First-principles data

compound & symmetry & case & functional & remark & result \\
\hline
3R-WS2 & R3m & +1% biaxial strain in the (10-10) plane & optB88-vdW & - & elastic strain energy 1.669 meV/atom; mean in-plane normal stress in the tension-positive convention 1.422 GPa \\
Fe$_3$La$_2$Ru$_3$Si$_4$ & P2/m, #10 & -1% strain applied along the [010] axis & DFT-PBE & doubtful & elastic strain energy 0.594 meV/atom \\
Cd2SeSO8 & Amm2 & +0.8% biaxial strain in the (001) plane & CHGNet 0.3.0+D3(BJ) (machine-learned potential) & - & elastic strain energy 0.641 meV/atom; mean in-plane normal stress in the tension-positive convention 0.909 GPa \\
AlCuTe$_2$ & P3m1, #156 & -3% (0001) biaxial strain & AM05 & - & elastic strain energy 17.54 meV/atom; mean in-plane normal stress in the tension-positive convention -3.514 GPa \\
CoTe & P6$_3$/mmc, #194 & +0.75% (0001) biaxial strain & MACE-MPA-0 (machine-learned potential) & - & elastic strain energy 1.330 meV/atom; mean in-plane normal stress in the tension-positive convention 1.589 GPa \\
GaIn$_3$Se$_2$Te$_2$ & - & 2D form, in-plane uniaxial ε = +1%, ⊥ shortest lattice translation & PET-OMAD-S (machine-learned potential) & - & elastic strain energy 0.466 meV/atom; 2D uniaxial stress σ (positive in tension) 0.413 N/m \\
SmAsO4 & I41/a & -2.4% uniaxial strain along [100] & MACE-MPA-0 (machine-learned potential) & - & elastic strain energy 3.400 meV/atom; tension-positive uniaxial stress -3.461 GPa \\
clinopyroxene MgGeO3 & C2/c & +3.6% uniaxial strain along [001] & rigid-ion Morse (force field) & - & elastic strain energy -4.235 meV/atom; tension-positive uniaxial stress -1.306 GPa \\